DFT results

orthorhombic PdEr₂BaO₅ [Immm] by r2SCAN (remark: doubtful) → formation energy -2.71 eV per atom
Mg3NbIr4 [I41/amd] by HSE06 (remark: doubtful: it includes the strain energy of another functional's geometry) → formation energy -0.63 eV per atom
Ta2Ti3 [C2/m] by BEEF-vdW (remark: doubtful: it includes the strain energy of another functional's geometry) → formation energy 0.09 eV per atom
monoclinic PtSnSSe₃ [Cm] by LAK (remark: doubtful: it includes the strain energy of another functional's geometry) → formation energy -0.42 eV per atom
hexagonal AlTaHf [P6₃/mmc] by TPSS → formation energy -0.25 eV per atom
orthorhombic Al₂NiRh [Pmma] by PBEsol → formation energy -0.86 eV per atom
hexagonal InScS₂ [P6₃/mmc] by PET-OMAD-S (machine-learned potential) → formation energy -1.36 eV per atom
trigonal MgCd₃SSe₃ [P3m1] by PBEsol → formation energy -0.75 eV per atom
orthorhombic Sc₂Te₂Se [Immm] by r2SCAN → formation energy -1.58 eV per atom
orthorhombic Pb₂CaTe₃ [Immm] by r2SCAN → formation energy -0.97 eV per atom
tetragonal Pt₆TiHg [P4/mmm] by PBEsol → formation energy -0.50 eV per atom
monoclinic CaSrAs₄O₈ [Cm] by r2SCAN+D3(BJ) → formation energy -1.97 eV per atom
trigonal Cd₂SrP₂ [P-3m1] by r2SCAN → formation energy -0.74 eV per atom
orthorhombic ordered Sn₀.₂₅Ge₀.₁₂₅Si₀.₆₂₅ [Imm2] by rMS-RPBEl (remark: doubtful: it includes the strain energy of another functional's geometry) → formation energy 0.16 eV per atom
Cd3Be2Se5 [Imm2] by WC (remark: doubtful: it includes the strain energy of another functional's geometry) → formation energy -0.61 eV per atom
hexagonal zirconium digermanide [P6₂22] by LDA (remark: doubtful: it includes the strain energy of another functional's geometry) → formation energy -0.61 eV per atom
Pt4CoAl5 [P4/mmm] by r2SCAN → formation energy -0.90 eV per atom
tetragonal Ru₄VTi₃ [P4/mmm] by r2SCAN (remark: doubtful: it includes the strain energy of another functional's geometry) → formation energy -0.70 eV per atom
HfZrTi2O8 [P-42m] by r2SCAN → formation energy -3.49 eV per atom
trigonal MnCa₂I₆ [P-31m] by LDA → formation energy -1.50 eV per atom
trigonal Ga₈P₄As₃Sb [P3m1] by HSE06 (remark: doubtful: it includes the strain energy of another functional's geometry) → formation energy -0.42 eV per atom
hexagonal GaZn₃Pd₂Sc₃ [P-6] by HSE06 → formation energy -0.72 eV per atom
monoclinic Zn₃Hg₂Mg₂S₇ [Cm] by r2SCAN → formation energy -0.94 eV per atom
monoclinic TiSrSb₂O₈ [C2/c] by mBEEF (remark: doubtful: it includes the strain energy of another functional's geometry) → formation energy -2.20 eV per atom